{"compound": "ZrSnS₄ (zirconium tin sulfide)", "space_group": "C2/c, No. 15", "method": "PET-OMat-S+D3(BJ) (machine-learned potential)", "bulk modulus [GPa]": 40}
{"compound": "Zr₂VTe₄ (zirconium vanadium telluride)", "space_group": "C2/m, No. 12", "method": "PET-OMat-S (machine-learned potential)", "bulk modulus [GPa]": 56}
{"compound": "ordered Cs₁.₅Rb₁.₅Bi", "space_group": "P3m1, No. 156", "method": "r²SCAN", "bulk modulus [GPa]": 9}
{"compound": "intermetallic CaMgAu₂", "space_group": "R-3m, No. 166", "method": "GGA-PBEsol", "bulk modulus [GPa]": 46}
{"compound": "Zr6GaSb2", "space_group": "P-62m", "method": "r²SCAN", "bulk modulus [GPa]": 117}
{"compound": "MgZrN₂ (magnesium zirconium nitride)", "space_group": "R-3m, No. 166", "method": "PET-OMat-S (machine-learned potential)", "bulk modulus [GPa]": 173}
{"compound": "SnLaBiPbO₆", "space_group": "R3, No. 146", "method": "MACE-MPA-0+D3(BJ) (machine-learned potential)", "bulk modulus [GPa]": 82}
{"compound": "Ca3AuIn3Ge2", "space_group": "P-62m", "method": "PET-MAD-S 1.6 (machine-learned potential)", "bulk modulus [GPa]": 55}
{"compound": "intermetallic YPtNi", "space_group": "P-62m, No. 189", "method": "GGA-PBEsol", "bulk modulus [GPa]": 145}
{"compound": "Ni4Fe4CoPd5", "space_group": "Pm", "method": "EAM (force field)", "bulk modulus [GPa]": 158}
{"compound": "AgCuF₃ (silver copper fluoride)", "space_group": "Pnma, No. 62", "method": "GGA-PBEsol", "bulk modulus [GPa]": 100}
{"compound": "MgAlFe2Ni4C2", "space_group": "I4/mmm", "method": "HSE", "remark": "doubtful: a missing or small moment may come from starting with too little spin, or none", "bulk modulus [GPa]": 224}